formula	system	theory	remark	result
SF₆/rutile SnO₂(110), hydroxylated (terminal OH: 4.7 nm⁻², bridging OH: 4.7 nm⁻²)	adsorbed without dissociation, 0.78/nm²	rev-vdW-DF2//r2SCAN+rVV10	not checked against measurements; depends on the slab's thickness	Ead (negative values indicate attraction to the surface) -0.21 eV
methyl-terminated amorphous SiO₂ with residual OH (2.8 Si-CH₃ and 1.4 OH per nm²), a model of SiOCH	HfCl4 adsorbed on a full inhibitor layer of butylphosphonic acid (bound by BuPO3H2 + OH* → PC4H10O3* + H2O; 0.7 per nm²), 1.45 nm² of surface per supercell	rev-vdW-DF2//r2SCAN+rVV10	not checked against measurements; one patch of a glass that a learned potential made; the slab may have a lower form	molecular adsorption energy, E(surface + molecule) − E(surface) − E(molecule) -1.43 eV
hydroxylated monoclinic HfO2(001), with 7.6 bridging OH per nm²	surface O atom (bonded to 2 Hf, and to Hf of the adsorbate; 0.1 Å below the adsorbate-free surface's top heavy atom; O-Hf 2.14 to 2.15 Å, O-adsorbate Hf 1.98 Å) beside the adsorbed product of the step O-H* + O-Hf(NEtMe)3* → (O)2Hf(NEtMe)2* + HNEtMe (earlier: Hf(NEtMe)4 binds at O-H and loses NEtMe as HNEtMe), coverage 0.95 per nm²	HSE06 ΔSCF on r2SCAN+rVV10 geometries	its lab check passed, but had no case like this; the product may have lower forms	O 1s core-level binding energy (CLBE, from the surface's pre-adsorption vacuum level, aligned to one measured peak) 535.93 eV; oxygen 1s core-electron binding energy shift (ΔCEBE) from the same level in the substrate 0.62 eV
tricarbonyl(1,3-cyclohexadiene)ruthenium adsorbed on bare Cu2O(111)	adsorbed without dissociation, 0.81/nm²	r2SCAN+rVV10	a bond of the surface opens	sum of the net atomic Bader charges over the adsorbate 0.20 e; adsorption-induced vacuum level shift -0.79 eV